Computed values

Task: estimate the r2SCAN+rVV10 result for the reaction ZnEt2 → ZnEt* + Et* (dissociative adsorption) on bare GaN(10-10) (simulation cell of area 0.99 nm²).
Answer: length of the new Zn-N bond in the product 1.86 Å and length of the new C-Ga bond in the product 1.98 Å